Simulation summary

With GGA-PBE, we obtain for CoPt2Fe (P4/mmm) (lattice parameters set to CoNi2Fe values) a nearest-neighbor distance averaged over all atoms of 2.480 Å and a ⟨dNN⟩ (Pt site, 12-fold coordination) of 2.504 Å. With GGA-PBE, we obtain for a nanosheet of PtS2 (biaxial in-plane strain ε = +2.4%) a nearest-neighbor distance averaged over all atoms of 2.419 Å, a thickness t measured between outermost atomic centres of 2.362 Å, a smallest first-neighbour distance of platinum of 2.419 Å and a longest Pt bond length in the first coordination shell of 2.419 Å. With GGA-PBEsol, we obtain for a nanosheet of NbMo2S4TeSe a nearest-neighbor distance averaged over all atoms of 2.452 Å, a thickness t measured between outermost atomic centres of 3.826 Å, an a of 3.186 Å, a length of lattice vector b of 16.95 Å and a ⟨dNN⟩ (Nb site, 4-fold coordination) of 2.425 Å. With GGA-PBEsol, we obtain for TiO2-II (Pbcn) (-1.5% uniaxial strain along [001], other dimensions held) a nearest-neighbor distance averaged over all atoms of 1.859 Å, a smallest first-neighbour distance of titanium of 1.859 Å and a longest Ti bond length in the first coordination shell of 2.083 Å.